Simulation summary

Within DD-PBE0 on HSE06 geometries, Si on Hf's site next to Ti on Hf's site in monoclinic HfO2 in P21/c (charge +1, spin 1/2, about C1 symmetry, nucleus: O with 1 Si at 1.77 Å and 2 Hf at 2.35 to 2.50 Å, with the most spin) (remark: a lower, rearranged state exists) is found to have a ¹⁷O A_iso of -58.1 MHz, an axial component of the ¹⁷O hyperfine tensor, (A∥ − A_iso)/2 of -77.6 MHz, an oxygen-17 quadrupole coupling constant (QCC) of 7.63 MHz and a net spin within the atom's Voronoi cell of 0.478 electrons.